{"formula": "CH₃CHC(C)O* + O* → CH₂CHC(C)O* + OH* step on the (321) surface of Mo", "xc": "rev-vdW-DF2", "remark": "not checked against measurements", "reaction energy (each species adsorbed separately) [eV]": 0.04}
{"formula": "CH₂* + O* → CH* + OH* step on the (10-11) surface of Ru", "xc": "optB88-vdW//rev-vdW-DF2", "remark": "not checked against measurements", "reaction energy (each species adsorbed separately) [eV]": -0.31}
{"formula": "amorphous SiO₂ with 4.1 OH/nm²", "case": "reaction O-H* + Hf(NEtMe)4 → O-Hf(NEtMe)3* + HNEtMe (Hf(NEtMe)4 = tetrakis(ethylmethylamido)hafnium) at a full inhibitor layer of acetic acid (bound by AcOH + OH* → C2H3O2* + H2O; 3.4 per nm²), lateral cell area: 1.45 nm²", "xc": "HSE06-D3(BJ)//r2SCAN+rVV10", "remark": "not checked against measurements; one patch of a glass that a learned potential made; the slab has a lower form", "reaction energy (from the separated reactants to the adsorbed products) [eV]": -0.91, "reaction energy (from the separated reactants to the separated products) [eV]": -1.02}